formula & symmetry & functional & formation energy [eV/atom] \\
\hline
AlCu₂Ti₃ & P4/mmm, tetragonal & GGA-PBEsol & -0.19 \\
F₆MgZn₂ & P3̄1m, trigonal & rev-vdW-DF2 & -2.71 \\
chalcopyrite As₂GeMg & - & PET-OMAD-S (machine-learned potential) & -0.23 \\
Ba2Ag5LaSe5S & Cm & r²SCAN+rVV10 & -1.23 \\